According to GGA-PBE, the point defect O_C in trigonal NbMoCN (space group P3m1) (25% O doping) has a near-Fermi-level density of states (DOS, window half-width ≈ 0.4 eV) of 0.418 states/eV per atom.

According to GGA-PBEsol, hexagonal Ir-Co compound IrCo3 (space group P-6m2) has a near-Fermi-level density of states (DOS, window half-width ≈ 0.4 eV) of 1.136 states/eV per atom, a spin polarization ratio near the Fermi energy of -15.49 % and a largest atomic spin magnetic moment of 1.718 μB.

At the vdW-DF-cx level, bct tin (space group I4/mmm) shows a near-Fermi-level density of states (DOS, window half-width ≈ 0.4 eV) of 0.546 states/eV per atom.

At the GGA-PBE level, AlB2-type titanium diboride shows a near-Fermi-level density of states (DOS, window half-width ≈ 0.4 eV) of 0.134 states/eV per atom, a Drude plasma energy ħω_p averaged over directions of 3.626 eV, a Drude ħω_p (ab-plane component) of 3.717 eV, an intraband plasma energy for polarisation parallel to the c axis of 3.437 eV, a ⟨ρλ⟩ (orientational average) of 22.16 10⁻¹⁶ Ω m² and a product of resistivity and electron mean free path in the ab plane of 20.40 10⁻¹⁶ Ω m².

According to SCAN, the point defect Sn_Si in orthorhombic Hf2CSi (space group Imm2) (25% Sn doping) has a near-Fermi-level density of states (DOS, window half-width ≈ 0.4 eV) of 0.587 states/eV per atom.

At the r2SCAN+D4 level, the neutral point defect V_Li (site 1 of 2) in trigonal Li-Ag compound LiAg (space group P3m1) (simulation box of 36 atoms) shows a near-Fermi-level density of states (DOS, window half-width ≈ 0.4 eV) of 0.308 states/eV per atom.

According to optB88-vdW, the point defect Ga_Ge (next to 6 Ge, 2 Ti and 4 W) in orthorhombic WTiGe2 (tungsten titanium germanide) (space group Pmm2) (25% Ga doping) has a near-Fermi-level density of states (DOS, window half-width ≈ 0.4 eV) of 0.515 states/eV per atom.

At the GGA-PBEsol level, Bi substituting for P (next to 6 Mn and 3 Ni) in Mn3Ni3AsP2 (space group P-6) (25% Bi) shows a near-Fermi-level density of states (DOS, window half-width ≈ 0.4 eV) of 0.722 states/eV per atom, a spin polarization ratio near the Fermi energy of -42.79 %, a net spin magnetic moment per cell of 14.42 μB and a largest atomic spin magnetic moment of 2.483 μB.

At the DFT-LDA level, orthorhombic PdCo3Si8 (palladium cobalt silicide) (space group Cmmm) shows a near-Fermi-level density of states (DOS, window half-width ≈ 0.4 eV) of 0.263 states/eV per atom.

At the r²SCAN level, the point defect Ti_Sc in B2 ScAl (1 out of 16) shows a near-Fermi-level density of states (DOS, window half-width ≈ 0.4 eV) of 0.499 states/eV per atom.

At the DFT-LDA level, the point defect Ta_Nb in 3R-Nb2CS2 (25% Ta doping) shows a near-Fermi-level density of states (DOS, window half-width ≈ 0.4 eV) of 0.286 states/eV per atom.

According to WC, monoclinic HfNbMo2Co4Si4 (space group Pm) (remark: doubtful: the average over energy may be far from the value at the Fermi level itself, and can even change the other way) has a near-Fermi-level density of states (DOS, window half-width ≈ 0.4 eV) of 0.635 states/eV per atom.

According to r2SCAN+SOC, the point defect Ce_Y in tetragonal YRu2Si2 (yttrium ruthenium silicide) (space group I4/mmm) (1 out of 5) has a near-Fermi-level density of states (DOS, window half-width ≈ 0.4 eV) of 0.634 states/eV per atom.

According to GGA-PBEsol, the point defect Pd_Ru in trigonal Ru-Co-Ni-Al compound RuCoNiAl3 (space group P3m1) (25% Pd doping) has a near-Fermi-level density of states (DOS, window half-width ≈ 0.4 eV) of 0.486 states/eV per atom.

According to r²SCAN, the neutral point defect Si_i in tetragonal Co2NiSi6 (cobalt nickel silicide) (space group I4/mmm) (simulation box of 45 atoms) has a near-Fermi-level density of states (DOS, window half-width ≈ 0.4 eV) of 0.177 states/eV per atom.

At the DFT-LDA level, the point defect Sc_Ti in orthorhombic Ti2CoNiSi8 (titanium cobalt nickel silicide) (space group Cmmm) (1 out of 4) shows a near-Fermi-level density of states (DOS, window half-width ≈ 0.4 eV) of 0.390 states/eV per atom.